According to r²SCAN+rVV10, CaCd$_3$I$_8$ (space group R-3m) has a 4d orbital population per Cd atom (occupied states) of 10, a band center ε_4d − E$_{VBM}$ of occupied Cd states of -7.63 eV, a 5p orbital population per I atom (occupied states) of 5.6 and a band center ε_5p − E$_{VBM}$ of occupied I states of -1.33 eV.
At the r²SCAN+rVV10 level, MgGeTe$_2$ (space group R-3m) shows a 4s orbital population per Ge atom (occupied states) of 1.9, a band center ε_4s − E$_{VBM}$ of occupied Ge states of -7.31 eV, a 4p orbital population per Ge atom (occupied states) of 2.0, a 5s orbital population per Te atom (occupied states) of 1.8, a band center ε_5s − E$_{VBM}$ of occupied Te states of -11.34 eV and a 5p orbital population per Te atom (occupied states) of 4.7.
According to r2SCAN meta-GGA, Ag$_7$PbF$_{12}$ (space group Cm) has a 4d orbital population per Ag atom (occupied states) of 9.7, a band center ε_4d − E$_F$ of occupied Ag states of -1.97 eV, a 6s orbital population per Pb atom (occupied states) of 1.9, a band center ε_6s − E$_F$ of occupied Pb states of -5.96 eV, a 6p orbital population per Pb atom (occupied states) of 0.7 and a band center ε_6p − E$_F$ of occupied Pb states of -4.33 eV.
At the r2SCAN meta-GGA level, Ti3PdN (space group Cmcm) shows a 3d orbital population per Ti atom (occupied states) of 2.7, a band center ε_3d − E$_F$ of occupied Ti states of -2.08 eV, a 4d orbital population per Pd atom (occupied states) of 9.2, a band center ε_4d − E$_F$ of occupied Pd states of -3.99 eV, a 2p orbital population per N atom (occupied states) of 4.2 and a band center ε_2p − E$_F$ of occupied N states of -5.37 eV.
At the r²SCAN+rVV10 level, BiInSe$_2$ (space group R3m) shows a 4p orbital population per Se atom (occupied states) of 4.5 and a band center ε_4p − E$_{VBM}$ of occupied Se states of -3.10 eV.
At the r2SCAN meta-GGA level, ZnInGa (space group F-43m) shows a 3d orbital population per Zn atom (occupied states) of 9.9, a band center ε_3d − E$_F$ of occupied Zn states of -7.92 eV, a 5s orbital population per In atom (occupied states) of 1.3, a band center ε_5s − E$_F$ of occupied In states of -5.42 eV, a 5p orbital population per In atom (occupied states) of 2.1 and a band center ε_5p − E$_F$ of occupied In states of -3.74 eV.
According to r²SCAN+rVV10, Sr$_2$P$_2$Se$_6$ (space group P2$_1$/c) has a 3p orbital population per P atom (occupied states) of 3.0, a 4p orbital population per Se atom (occupied states) of 4.7 and a band center ε_4p − E$_{VBM}$ of occupied Se states of -1.88 eV.
At the r²SCAN+rVV10 level, KNaHgTe2 (space group I-4m2) shows a 3p orbital population per K atom (occupied states) of 6.0, a band center ε_3p − E$_{VBM}$ of occupied K states of -14.29 eV, a 5d orbital population per Hg atom (occupied states) of 10, a band center ε_5d − E$_{VBM}$ of occupied Hg states of -6.80 eV, a 5s orbital population per Te atom (occupied states) of 1.9 and a band center ε_5s − E$_{VBM}$ of occupied Te states of -10.53 eV.